Calculations on a single copper adatom on W(110) whose surface layer is a quarter Ag with transition-state theory on PBEsol with r²SCAN+rVV10's prefactor (remark: not checked against measurements; the added element's arrangement is assumed; the prefactor is assumed, and may be tenfold off) yield a rate per path of exchange with a surface atom (25 °C) of 3000 s⁻¹, a rate per path of exchange with a surface atom (100 °C) of 180000 s⁻¹, a rate per path of exchange with a surface atom (250 °C) of 1.9e+07 s⁻¹ and a rate per path of exchange with a surface atom (400 °C) of 2.6e+08 s⁻¹.
With transition-state theory on RPBE with r²SCAN+rVV10's prefactor, we obtain for a single molybdenum adatom on Cu(111) whose surface layer is a quarter Mg (remark: not checked against measurements; the added element's arrangement is assumed; the prefactor is assumed, and may be tenfold off) a rate per path of exchange with a surface atom (25 °C) of 3.3 s⁻¹, a rate per path of exchange with a surface atom (100 °C) of 820 s⁻¹, a rate per path of exchange with a surface atom (250 °C) of 450000 s⁻¹ and a rate per path of exchange with a surface atom (400 °C) of 1.5e+07 s⁻¹.
Calculations on a single Cu adatom on a 1-ML pseudomorphic Cu film on Mo(110) with transition-state theory on r²SCAN+rVV10 (remark: not checked against measurements; it's partly embedded in the top layer; the added element's arrangement is assumed; the prefactor is assumed, and may be tenfold off; only a scale, as the barrier is under 3 kT) yield a rate per path of exchange with a surface atom (250 °C) of 3.5e+11 s⁻¹ and a rate per path of exchange with a surface atom (400 °C) of 6.3e+11 s⁻¹.
Calculations on a single Ru adatom on Ta(110) with Ga in a quarter of its top layer with transition-state theory on RPBE with r²SCAN+rVV10's prefactor (remark: not checked against measurements; the added element's arrangement is assumed; the prefactor is assumed, and may be tenfold off) yield a rate per path of exchange with a surface atom (25 °C) of 0.090 s⁻¹, a rate per path of exchange with a surface atom (100 °C) of 49 s⁻¹, a rate per path of exchange with a surface atom (250 °C) of 64000 s⁻¹ and a rate per path of exchange with a surface atom (400 °C) of 3.4e+06 s⁻¹.
With transition-state theory on r²SCAN+rVV10, we obtain for an individual Al ad-atom on Al(111) whose topmost layer has one in four atoms replaced by Ta (remark: not checked against measurements; the added element's arrangement is assumed; the prefactor is assumed, and may be tenfold off) a rate per path of exchange with a surface atom (25 °C) of 1100 s⁻¹, a rate per path of exchange with a surface atom (100 °C) of 81000 s⁻¹, a rate per path of exchange with a surface atom (250 °C) of 1e+07 s⁻¹ and a rate per path of exchange with a surface atom (400 °C) of 1.6e+08 s⁻¹.
With transition-state theory on RPBE, we obtain for Mo/Ag(2 ML)/Ru(0001) (single adatom, pseudomorphic film) (remark: not checked against measurements; a lower route may have been missed; a lower site may have been missed; the adatom is metastable, as it's lower once it enters or rearranges the surface; the added element's arrangement is assumed; the prefactor is assumed, and may be tenfold off; only a scale, as the barrier is under 3 kT) a rate per path of exchange with a surface atom (400 °C) of 8.7e+11 s⁻¹.
Calculations on a single molybdenum adatom on Co(0001) whose surface layer is a quarter Ga with transition-state theory on r²SCAN+rVV10 with RPBE's prefactor (remark: not checked against measurements; the added element's arrangement is assumed; the prefactor is assumed, and may be tenfold off) yield a rate per path of exchange with a surface atom (25 °C) of 1.9e-06 s⁻¹, a rate per path of exchange with a surface atom (100 °C) of 0.010 s⁻¹, a rate per path of exchange with a surface atom (250 °C) of 180 s⁻¹ and a rate per path of exchange with a surface atom (400 °C) of 41000 s⁻¹.